When unstrained Mg (hcp, P63/mmc) is measured, the highest zone-centre phonon is 7.23 THz (290 K, Γ3+ mode, from force-constant fit to measured phonon data). At the PET-OMat-S (machine-learned potential) level, alpha-Mg (+2% equibiaxial strain in (0001)) (remark: without LO-TO splitting) shows a highest zone-center phonon frequency of 247 cm-1.